DFT results

TiMo₂VS₈ [P3m1] was studied in vdW-DF2, where its average DOS within approximately ±0.4 eV of the Fermi level equals 0.286 states/eV per atom, its degree of spin polarisation around EF equals -18.44 % and its maximum spin magnetic moment on a single atom equals 0.936 μ_B.
Mg₄ZnIn₅ [P1̄] was studied in HISS, where its average DOS within approximately ±0.4 eV of the Fermi level equals 0.325 states/eV per atom.
Within PBEsol, As_S× in Y₈GeAs₄S₃ [R3̄m] (supercell of 32 atoms) is found to have an average DOS within approximately ±0.4 eV of the Fermi level of 0.215 states/eV per atom.
Within PBEsol, Mo₅Cr₃N₈ [Pmm2] is found to have an average DOS within approximately ±0.4 eV of the Fermi level of 0.562 states/eV per atom.
Within HISS, V_Ta× (site 3 of 3) in Zr₃Ta₅C₈ [C2/m] (supercell of 48 atoms) is found to have an average DOS within approximately ±0.4 eV of the Fermi level of 0.191 states/eV per atom.
V_Pt× (site 4 of 4) in Pt₈PdAl₂ [P1̄] (supercell of 33 atoms) was studied in PBEsol, where its average DOS within approximately ±0.4 eV of the Fermi level equals 0.733 states/eV per atom.
Within vdW-DF-C09, Ta₃C₂N [Ama2] is found to have an average DOS within approximately ±0.4 eV of the Fermi level of 0.458 states/eV per atom.
La₆YAl [P4/mmm] was studied in r²SCAN, where its average DOS within approximately ±0.4 eV of the Fermi level equals 1.309 states/eV per atom.
Nb_V (site 2 of 2) in V₃Mo₈ [C2/m] (substitution level 1/9) was studied in SOGGA11, where its average DOS within approximately ±0.4 eV of the Fermi level equals 0.599 states/eV per atom.
MgNi₂AsO₆ [R3] was studied in MS-PBEl, where its average DOS within approximately ±0.4 eV of the Fermi level equals 0.220 states/eV per atom, its degree of spin polarisation around EF equals 99.99 % and its maximum spin magnetic moment on a single atom equals 1.454 μ_B.
Within r²SCAN, a neutral Ba vacancy (site 1 of 2) in Ba3YFe2O9 [P-3m1] (30-atom cell) is found to have an average DOS within approximately ±0.4 eV of the Fermi level of 0.205 states/eV per atom, a degree of spin polarisation around EF of -2.39 %, a net μ_spin per cell of 13.62 μ_B and a maximum spin magnetic moment on a single atom of 2.856 μ_B.
Within HSE06, V_Au× (site 3 of 5) in Ca₄Au₅Si₃ [Cm] (supercell of 36 atoms) (remark: doubtful: the average over energy may be far from the value at the Fermi level itself, and can even change the other way) is found to have an average DOS within approximately ±0.4 eV of the Fermi level of 0.251 states/eV per atom.
V_Ga× (next to 1 N) in Ga₃N₂P [P3m1] (supercell of 24 atoms) was studied in TM, where its average DOS within approximately ±0.4 eV of the Fermi level equals 0.184 states/eV per atom.
Within BEEF-vdW, Ta₃Nb₂VC₆ [C2/m] is found to have an average DOS within approximately ±0.4 eV of the Fermi level of 0.419 states/eV per atom.
Within r²SCAN, Fe_Hf× in MgHfFe₄ [F4̄3m] (supercell of 24 atoms) is found to have an average DOS within approximately ±0.4 eV of the Fermi level of 0.785 states/eV per atom, a degree of spin polarisation around EF of -53.43 %, a net μ_spin per cell of 38.59 μ_B and a maximum spin magnetic moment on a single atom of 3.106 μ_B.
A neutral C interstitial in Ba5InAl5 [P-6m2] (33-atom cell) was studied in LDA, where its average DOS within approximately ±0.4 eV of the Fermi level equals 0.661 states/eV per atom.
Within HSE06, Nb_Mo (site 3 of 5) in W₃Mo₅ [Pmm2] (substitution level 1/20) is found to have an average DOS within approximately ±0.4 eV of the Fermi level of 0.382 states/eV per atom.
A neutral Pt-on-Ni antisite (site 2 of 2) in CoPtNi6 [P-6m2] (24-atom cell) was studied in r²SCAN, where its average DOS within approximately ±0.4 eV of the Fermi level equals 1.251 states/eV per atom, its degree of spin polarisation around EF equals -74.59 %, its net μ_spin per cell equals 19.96 μ_B and its maximum spin magnetic moment on a single atom equals 2.107 μ_B.
Within r²SCAN, V_Ba× in Ba₂Au₄Ga₃Sn [P4̄m2] (supercell of 30 atoms) is found to have an average DOS within approximately ±0.4 eV of the Fermi level of 0.433 states/eV per atom.
A neutral Ga-on-Ru antisite in Sr2RuGa [R3m] (28-atom cell) was studied in OFR2, where its average DOS within approximately ±0.4 eV of the Fermi level equals 0.718 states/eV per atom.
Within BEEF-vdW, rock-salt InSe [Fm3̄m] is found to have an average DOS within approximately ±0.4 eV of the Fermi level of 0.479 states/eV per atom.
TiTaMo2Al8 [Imm2] was studied in BLYP, where its average DOS within approximately ±0.4 eV of the Fermi level equals 0.620 states/eV per atom.
Ta₂Hf₂C₃ [C2/m] was studied in PBEsol, where its average DOS within approximately ±0.4 eV of the Fermi level equals 0.285 states/eV per atom.
Within r²SCAN, Mg₂YPt₉ [P4/mmm] is found to have an average DOS within approximately ±0.4 eV of the Fermi level of 0.735 states/eV per atom.